First-principles data

Task: estimate the r2SCAN+rVV10 (on a learned potential's structures, which DFT didn't relax again where its forces were small, with any size correction from that potential's own relaxations) result for CsKTl2Cl4 (I4mm) (ion: Cl, by: vacancy, directions: 3).
Answer: chlorine vacancy migration energy for three-dimensional diffusion 0.17 eV